First-principles data

Mobile electrons in F7 Y1 Zr1 (P21, #4) was studied in HSE06 + spin-orbit coupling, where its absolute Seebeck coefficient S(T = 300 K) at doping level N = 1e+18 cm⁻³ equals -674 uV/K, its absolute Seebeck coefficient S(T = 300 K) at doping level N = 1e+19 cm⁻³ equals -476 uV/K, its absolute Seebeck coefficient S(T = 300 K) at doping level N = 1e+20 cm⁻³ equals -281 uV/K and its absolute Seebeck coefficient S(T = 300 K) at doping level N = 1e+21 cm⁻³ equals -106 uV/K.

Within r2SCAN meta-GGA, Sc2Se3 (Immm) (at 600 K) is found to have a lattice heat conductivity of 3.5 W m⁻¹ K⁻¹, an isotopically pure lattice thermal conductivity of 3.5 W m⁻¹ K⁻¹, a lattice thermal conductivity at a grain size of 100 nm of 2.5 W m⁻¹ K⁻¹, a phonon thermal diffusivity of 2.1 mm²/s, a volumetric heat capacity at constant volume of 1.67 MJ/(m³ K) and a mode-heat-capacity-weighted average anharmonic linewidth as a percentage of frequency of 4.0.

Within r2SCAN meta-GGA, half-Heusler TiCoSb (F-43m, #216) is found to have an electronic dielectric constant of 18.4, an ε0 − ε∞ of 11.0, a refractive index n of 4.29, a birefringence δ of 0.000, an electronic zero-frequency reflectivity R(0) of 0.387 and an electronic polarizability αe of 10.2 Å³ per formula unit.

Within HSE06 + spin-orbit coupling, L12 YAl3 (Pm-3m, #221) is found to have a relaxation-time-normalized electrical conductivity of the undoped crystal at 300 K of 770 ×10¹⁸ per Ω m s, a relaxation-time-normalized electrical conductivity of the undoped crystal at 600 K of 770 ×10¹⁸ per Ω m s and a relaxation-time-normalized electrical conductivity of the undoped crystal at 900 K of 770 ×10¹⁸ per Ω m s.